crystal  symmetry  case  functional  remark  result
Cs₄U₃S₁₀  Cmcm, no. 63  -  r2SCAN+rVV10  -  electrons per atom (filled shells, Cs 5p) 6.0; band centre from the valence band top (filled shells, Cs 5p) -7.36 eV; electrons per atom (filled shells, U 6d) 2.8; electrons per atom (filled shells, U 5f) 2.8; band centre from the valence band top (filled shells, U 5f) -1.17 eV; electrons per atom (filled shells, S 3p) 4.5
PbAs2O4  P21/c  -  r2SCAN  -  hole polaron mass 4.1 m_e
Cu₂CdSnSe₂S₂  Fmm2, no. 42  N(Se)  DD-RSH-CAM  -  transition level above valence band (0/-1) 0.98 eV; transition level below conduction band (0/-1) 0.15 eV
Cd2ZnS3  Imm2  interstitial Cd, in the growth that favours it most  r2SCAN with HSE06 band edges  further charges may be stable  formation energy with Fermi level at valence band top (charge +2) -1.45 eV; formation energy with Fermi level at valence band top (charge +1) 0.79 eV; formation energy with Fermi level at valence band top (charge 0) 3.13 eV
Y₄AuPSe₂  P2/m, no. 10  Mössbauer hyperfine parameters of 197Au  r2SCAN  -  quadrupole splitting (Au) 1.79 mm/s; field gradient Vzz (Au) 16.3 ×10²¹ V/m²; field gradient's asymmetry (Au) 0.49
MnOF₂  P2₁/c, no. 14  -  r2SCAN+U  -  distance to the next valence band of its spin 0.00 eV
Li₈Nb₂O₉  P1̄, no. 2  Nb(Li), Wyckoff site 2i, x = 0.29, y = 0.63, z = 0.05  r2SCAN with HSE06 band edges  further charges may be stable  transition level above valence band (+2/+1) 4.09 eV; transition level below conduction band (+2/+1) 0.84 eV; transition level above valence band (+1/0) 4.12 eV; transition level below conduction band (+1/0) 0.82 eV; transition level above valence band (0/-1) 4.71 eV; transition level below conduction band (0/-1) 0.23 eV
B₂AsP  P4̄m2, no. 115  Bᵢ  HSE06  further charges may be stable  transition level above valence band (+1/0) 0.71 eV; transition level below conduction band (+1/0) 1.09 eV; transition level above valence band (0/-1) 1.18 eV; transition level below conduction band (0/-1) 0.63 eV
MgZrAuIn  Pmmm, no. 47  -  r2SCAN  -  field gradient Vzz (Au) 13.4 ×10²¹ V/m²; field gradient's asymmetry (Au) 0.65; quadrupole coupling size (Au) 177 MHz; highest NQR line (Au) 94.8 MHz
Ni₀.₈₄Hf₀.₁₁Mo₀.₀₅ amorphous alloy  -  -  r2SCAN  a learned potential made the glass; the density missed its lab check  mean coordination by solid-angle shells 12.028; mean bond length by solid-angle shells 2.544 Å
AgScZrS4  Imma  -  r2SCAN  -  hole polaron mass 0.73 m_e
Ba₂Mg₃AuSn₄  P4̄m2, no. 115  Mössbauer hyperfine parameters of 197Au  r2SCAN  -  quadrupole splitting (Au) -0.06 mm/s
FrMn(O₂)Cl₃  Pcca, no. 54  -  r2SCAN+U+rVV10  -  volume 26.3 Å³ per atom
SrIr₂Ga₂B  P4/mmm, no. 123  Mössbauer hyperfine parameters of 193Ir  r2SCAN  -  quadrupole splitting (Ir) 3.37 mm/s; field gradient Vzz (Ir) 21.8 ×10²¹ V/m²; field gradient's asymmetry (Ir) 0.05
LuNbO4  P2/c  -  r2SCAN  -  electron polaron mass 7.4 m_e; hole polaron mass 5.2 m_e
Mg4CdTe5  P3m1  holes  HSE06 + spin-orbit coupling  -  highest power factor over relaxation time (with a coefficient of at least 100 microvolt per K, 300 K) 1.4 ×10¹⁰ W/(m K² s); highest power factor over relaxation time (with a coefficient of at least 100 microvolt per K, 600 K) 4.5 ×10¹⁰ W/(m K² s); highest power factor over relaxation time (with a coefficient of at least 100 microvolt per K, 900 K) 9.7 ×10¹⁰ W/(m K² s)
Sr8AgIn2  C2/m  -  r2SCAN  -  plasma frequency 1.23 eV; rms Fermi velocity 2.02 ×10⁵ m/s; resistivity times mean free path 72.8 ×10⁻¹⁶ Ω m²; lowest plasma frequency 0.94 eV; highest plasma frequency 1.43 eV; resistivity times mean free path along best axis 59.4 ×10⁻¹⁶ Ω m²
RaPbSi2O6  Cmcm  at 300 K  r2SCAN  -  lattice thermal conductivity 1.8 W/(m K); isotopically pure lattice thermal conductivity 1.8 W/(m K); lattice thermal conductivity in 100 nm grains 1.5 W/(m K); lattice thermal diffusivity 0.98 mm²/s; heat capacity weighted anharmonic linewidth percent of frequency 4.6
Ca₂IrO₄  Pbca, no. 61  -  r2SCAN  -  sizes of spin moments (with spin-orbit coupling, Ir) 0.14 μB
rhombohedral perovskite lanthanum aluminum oxide  -  N(O)–N(O)  HSE06  shallow levels aren't counted  highest stable charge 4 e; lowest stable charge -2 e
Ti₈GeSb₂  C2/m, no. 12  -  r2SCAN  -  Curie Weiss temperature -115 K
Y6IrCu5  Cmmm  193Ir Mössbauer spectrum  r2SCAN  -  quadrupole splitting (Ir) -0.37 mm/s; field gradient Vzz (Ir) -2.35 ×10²¹ V/m²; field gradient's asymmetry (Ir) 0.27
Ca₃ZnPu₂N₆  C2/m, no. 12  -  r2SCAN shifted to the HSE06 gap  -  refractive index at 589 nm (at 43° from c) 2.34; refractive index at 589 nm (along b) 2.62; refractive index at 589 nm (at 32° from a) 2.94
Ag₂HgSnSeS₃  Cm, no. 8  -  r2SCAN+rVV10  -  field gradient Vzz (Hg) 11.7 ×10²¹ V/m²; field gradient's asymmetry (Hg) 0.36; quadrupole coupling size (Hg) 109 MHz; highest NQR line (Hg) 55.8 MHz
RhO₂–InAlP₂(001) interface  -  -  r2SCAN with HSE06 band edges  this method failed its lab check  electron barrier 1.59 eV; hole barrier 0.64 eV
La3IrSe2  Fddd  193Ir Mössbauer spectrum  r2SCAN+rVV10  -  quadrupole splitting (Ir) -7.07 mm/s; field gradient Vzz (Ir) -44.9 ×10²¹ V/m²; field gradient's asymmetry (Ir) 0.36
Na₂CoF₄  Pbam, no. 55  -  r2SCAN+U  -  Neel temperature 2.2 K; fastest magnon speed 0.16 km/s
Ca₂Pd₃PtGe₄  P4̄m2, no. 115  -  r2SCAN  -  field gradient Vzz (Pt) 3.64 ×10²¹ V/m²; field gradient's asymmetry (Pt) 0.00
Bi₂CuSbO₆  P2₁/c, no. 14  Sn(Bi), at the chemical potential limit most favorable to the defect  r2SCAN with HSE06 band edges  -  formation energy with Fermi level at valence band top (charge +1) 0.20 eV
monazite-type yttrium orthophosphate  -  -  r2SCAN  -  electron polaron mass 5.8 m_e
keutschite (AgCu₂AsS₄)  -  -  r2SCAN  -  hole polaron mass 0.42 m_e
Bi₂MgIrO₆  P2₁/c, no. 14  -  r2SCAN  -  states at Fermi level with spin-orbit coupling 0.08 per eV per atom